Simulation summary

r²SCAN gives a 2D form of Td-WTe2 (1 layer) a DOS near EF (about ±0.2 eV) of 0.145 states/eV per atom. PBE predicts that the rocksalt ScN(001) surface (20.1 Å film) has a DOS near EF (about ±0.2 eV) of 0.019 states/eV per atom.